formula, space group, expt., functional, result
cesium potassium gold bromide Cs₆K₂Au₅Br₃, "P4/mmm, No. 123", -, r²SCAN+rVV10, density 6.15 g/cm³; energy above competing phases 14 meV/atom; cohesive energy 2.83 eV/atom
Cs6W2O9, Fm-3m, -, r2SCAN meta-GGA, density 4.75 g/cm³; energy above competing phases 48 meV/atom; cohesive energy 4.84 eV/atom
disodium peroxide, "Cmce, No. 64", "Na2O2 (hexagonal, P-62m): density 2.6 g/cm³", r2SCAN meta-GGA, density 2.54 g/cm³; energy above competing phases 11 meV/atom; cohesive energy 3.14 eV/atom
OsIr₃Sb₃Te₂S₃, "P2₁, No. 4", -, r²SCAN+rVV10, density 10.52 g/cm³; energy above competing phases 85 meV/atom; cohesive energy 4.90 eV/atom
lead zinc hafnium oxide PbZn₁₆Hf₁₅O₄₈, "R3, No. 146", -, r2SCAN meta-GGA, density 8.42 g/cm³; energy above competing phases 69 meV/atom; cohesive energy 5.99 eV/atom
La23TcO24(SO)(O2)11, Pm, -, r2SCAN meta-GGA, density 6.04 g/cm³; energy above competing phases 170 meV/atom; cohesive energy 6.26 eV/atom
titanium indium boride TiInB, "P3̄m1, No. 164", -, r2SCAN meta-GGA, density 6.43 g/cm³; energy above competing phases 45 meV/atom; cohesive energy 5.07 eV/atom; states at Fermi level 0.30 per eV per atom
K3VS4, Pnma, -, r²SCAN+rVV10, density 2.29 g/cm³; energy above competing phases -75 meV/atom; cohesive energy 3.89 eV/atom
Ag2Ru2O7, Fd-3m, -, r²SCAN+U, density 6.83 g/cm³; energy above competing phases 28 meV/atom; states at Fermi level 0.17 per eV per atom
rubidium barium nickel oxide Rb₂Ba₂Ni₃O₉, "P6̄m2, No. 187", -, r²SCAN+U, density 4.48 g/cm³; energy above competing phases 62 meV/atom
Hf₂₄Si₇PoO₆₄, "P4̄2m, No. 111", -, r2SCAN meta-GGA, density 9.24 g/cm³; energy above competing phases 78 meV/atom; cohesive energy 7.35 eV/atom
VAg₂CsSeS₃, "P1, No. 1", -, r²SCAN+rVV10, density 4.45 g/cm³; energy above competing phases 69 meV/atom; cohesive energy 3.75 eV/atom
Ag₅Pd₂In₅S₁₂O₄₈, "P2/m, No. 10", -, HSE06 hybrid DFT, density 4.15 g/cm³
tantalum tin carbide Ta₂Sn₂C, "P3̄m1, No. 164", -, r2SCAN meta-GGA, density 10.68 g/cm³; energy above competing phases 198 meV/atom; cohesive energy 6.23 eV/atom; states at Fermi level 0.46 per eV per atom
barium scandium selenide BaSc₂Se₄, "Cmcm, No. 63", -, r²SCAN+rVV10, density 5.03 g/cm³; energy above competing phases 38 meV/atom; cohesive energy 5.17 eV/atom
LaAg2AlS4, I222, -, r2SCAN meta-GGA, density 4.89 g/cm³; energy above competing phases 58 meV/atom; cohesive energy 4.36 eV/atom
scandium gallium oxide ScGa₃O₆, "Pna2₁, No. 33", -, r2SCAN meta-GGA, density 5.41 g/cm³; cohesive energy 5.47 eV/atom
zinc-blende aluminium arsenide, -, "density 3.79 g/cm³ (298 K), cohesive energy 3.78 eV per atom", r2SCAN meta-GGA, density 3.70 g/cm³; energy above competing phases -626 meV/atom; cohesive energy 3.86 eV/atom
zirconium tin nitride Zr₅Sn₃N, "P6₃/mcm, No. 193", -, r2SCAN meta-GGA, density 7.67 g/cm³; energy above competing phases -14 meV/atom; cohesive energy 5.71 eV/atom; states at Fermi level 0.50 per eV per atom
Pd₄Mo₈CN₅, "P6̄m2, No. 187", -, r2SCAN meta-GGA, density 9.95 g/cm³; energy above competing phases 45 meV/atom; cohesive energy 5.47 eV/atom; states at Fermi level 0.59 per eV per atom
nickel(II) chromate, "Cmcm, No. 63", -, r²SCAN+U, density 4.19 g/cm³; energy above competing phases -105 meV/atom
InTi3N2, P63/mmc, -, r2SCAN meta-GGA, density 6.26 g/cm³; energy above competing phases 19 meV/atom; cohesive energy 5.78 eV/atom; states at Fermi level 0.54 per eV per atom
BeBa₂SiO₂N₂, "Cmc2₁, No. 36", -, r²SCAN+rVV10, density 5.42 g/cm³; energy above competing phases 97 meV/atom; cohesive energy 5.67 eV/atom
chalcopyrite SnBeAs₂, "I4̄2d, No. 122", -, r²SCAN+rVV10, density 5.24 g/cm³; energy above competing phases -77 meV/atom; cohesive energy 3.62 eV/atom